{"formula": "ZrPd6Sb", "sg": "P4/mmm", "xc": "DFT-PBEsol", "compression modulus [GPa]": 184}